Ag2TeI4 (101) surface (space group I4/m), 11.0 Å film by optB88-vdW => ionization potential 5.70 eV